| Formula | Space group | Method | Volume per atom [Å3/atom] |
|---|---|---|---|
| NdYbS3 | Cmcm | r2SCAN | 23.3 |
| C₁₇H₁₄ClNO₂ | P1̄ | r²SCAN+rVV10 | 9.7 |